A C atom (bonded to 3 H and Si; one of 3 alike) of intact adsorbed SiHMe3 on dehydrated amorphous SiO2 surface exposing strained silicon atoms and bearing 1.4 free OH groups per square nanometer (at a coverage of 0.69/nm²) was studied in HSE06 ΔSCF on r²SCAN+rVV10 geometries (remark: not checked against measurements; one small patch, and a learned potential made the glass; the surface is metastable, as it has a lower form; at best metastable, as a reacted form is lower), where its core-level C 1s binding-energy shift (relative to C bonded to 3 H and Si in gaseous SiHMe3) equals 0.58 eV.